PBEsol on HSE06 geometries run on GaN, pair made of a N self-interstitial and B substituting for Ga, charge +1, spin 1, about Cs symmetry, nucleus: Ga with 4 N at 1.96 to 2.03 Å, 3.37 Å from the atom with the most spin (remark: the isotropic part lacks core polarization) finished: isotropic ⁶⁹Ga hyperfine coupling a = -8.81 MHz, axial ⁶⁹Ga hyperfine coupling b (A∥ = a + 2b) = 1.03 MHz
DD-PBE0 on HSE06 geometries run on InGaZnO₄ (P2/m), Hg substituting for Ga, Ga and Zn ordered in rows, charge 0, spin 1/2, about Cs symmetry, nucleus: Ga with 5 O at 1.90 to 2.02 Å, 1.93 Å from the atom with the most spin (remark: the isotropic part lacks core polarization) finished: isotropic ⁶⁹Ga hyperfine coupling a = -42.9 MHz, axial ⁶⁹Ga hyperfine coupling b (A∥ = a + 2b) = -0.40 MHz
DFT-HSE06 run on monoclinic Ga₂O₃, C substituting for O, charge +1, spin 1/2, on the O site with 3 Ga at a mean 1.87 Å, about Cs symmetry, nucleus: Ga with 5 O at 1.90 to 2.07 Å, 2.99 Å from the atom with the most spin (remark: this charge is never the stable one; the isotropic part lacks core polarization) finished: isotropic ⁶⁹Ga hyperfine coupling a = 30.9 MHz, axial ⁶⁹Ga hyperfine coupling b (A∥ = a + 2b) = 1.96 MHz